With MACE-MPA-0 (machine-learned potential), we obtain for Co5Ir [P4/mmm] a B_0 of 220 GPa.